Calculated properties

With r2SCAN+rVV10, we obtain for K2LiInAs2 (space group Cmce) (at 300 K) a median free path ℓ of the phonons that carry heat of 26 nm, a median phonon group velocity (heat-carrying modes) of 2.0 km/s and a thermal-conductivity-weighted median phonon lifetime of 11 ps. Calculations on BaCu3O4 (space group No. 65) with r2SCAN yield a per-axis rms displacement of Ba atoms from equilibrium at 0 K of 0.038 Å, a per-axis rms displacement of Cu atoms from equilibrium at 0 K of 0.042 Å and a per-axis rms displacement of O atoms from equilibrium at 0 K of 0.063 Å. With r2SCAN + spin-orbit coupling, we obtain for p-type carriers in Sr4SbAsO (space group No. 107) a peak relaxation-time-normalized power factor at 300 K of 5.8 ×10¹⁰ W/(m K² s), a peak relaxation-time-normalized power factor at 600 K of 14 ×10¹⁰ W/(m K² s) and a peak relaxation-time-normalized power factor at 900 K of 22 ×10¹⁰ W/(m K² s). Calculations on p-type carriers in Sr2SnSe3 (space group No. 71) with r2SCAN + spin-orbit coupling yield a Seebeck coefficient (1e+18 cm⁻³ doping, 600 K) of 680 μV/K, a Seebeck coefficient (1e+19 cm⁻³ doping, 600 K) of 481 μV/K, a Seebeck coefficient (1e+20 cm⁻³ doping, 600 K) of 282 μV/K and a Seebeck coefficient (1e+21 cm⁻³ doping, 600 K) of 79 μV/K. Calculations on orthorhombic OsB2 with r2SCAN yield a vibrational free energy at 50 K of 87 meV atom⁻¹, a vibrational free energy at 100 K of 86 meV atom⁻¹, a vibrational free energy at 200 K of 79 meV atom⁻¹, a vibrational free energy at 298 K of 67 meV atom⁻¹, a vibrational free energy at 600 K of -3 meV atom⁻¹ and a vibrational free energy at 1000 K of -147 meV atom⁻¹. With r2SCAN, we obtain for half-Heusler ThNiSn an optical permittivity ε_opt of 25.6, an ε_ionic of 4.96, a RI of 5.06, a birefringence of 0.000, an electronic zero-frequency reflectivity R(0) of 0.449 and an optical polarizability of 15.0 Å³ per formula unit. Calculations on σ-Ni2P2O7 with r2SCAN+U yield an O rms displacement from equilibrium along a, ⟨u_a²⟩^(1/2), at 298 K of 0.090 Å, a root mean square displacement (RMSD) of O along the crystallographic b axis at 298 K of 0.089 Å and a root-mean-square displacement of oxygen along the c axis at 298 K of 0.089 Å. With r2SCAN, we obtain for the Ni 2p core level of Ni2SnP (space group Pnma) (reference: NiAl, in space group 221) a binding energy with respect to EF of 852.96 eV, a core-level shift (CLS) of 0.16 eV, an initial-state component of the XPS chemical shift of 0.23 eV and a core-level shift due to final-state effects of -0.06 eV. With r2SCAN+U, we obtain for BaMnIrO6 (space group P312) (at 300 K) a 3rd-order/2nd-order force ratio in percent for thermal displacements with classical statistics of 15, a percent of heat-carrying phonon scattering due to four-phonon processes of 8 and a percentage of lattice thermal conductivity from wave-like tunnelling of 3. Calculations on Ruddlesden-Popper SrGd2Al2O7 with r2SCAN yield a minimum Al–O interatomic distance of 1.86 Å, a minimum Gd–O interatomic distance of 2.27 Å and a minimum Sr–O interatomic distance of 2.62 Å. Calculations on PdAl2 (space group Fm-3m) (at 300 K) with r2SCAN (remark: metallic, and in good metals electrons carry most of the heat; the lattice part leaves out scattering by electrons, so may be too high) yield an electronic thermal conductivity κe at 300 K estimated using the Wiedemann-Franz law of 120 W/m-K, a lattice thermal conductivity of 12 W/m-K, a lattice thermal conductivity κl in the absence of isotopic disorder of 12 W/m-K, a lattice thermal conductivity κL for 100 nm grains of 7.3 W/m-K, a phonon thermal diffusivity of 5.4 mm²/s, a volumetric specific heat at constant volume of 2.21 MJ/(m³ K) and a heat-capacity-weighted anharmonic phonon linewidth as a percentage of frequency of 1.3. With r2SCAN+U, we obtain for Ba3Mn2HfO9 (space group No. 194) a vibrational free energy at 50 K of 60 meV atom⁻¹, a vibrational free energy at 100 K of 58 meV atom⁻¹, a vibrational free energy at 200 K of 48 meV atom⁻¹, a vibrational free energy at 298 K of 29 meV atom⁻¹, a vibrational free energy at 600 K of -64 meV atom⁻¹ and a vibrational free energy at 1000 K of -245 meV atom⁻¹.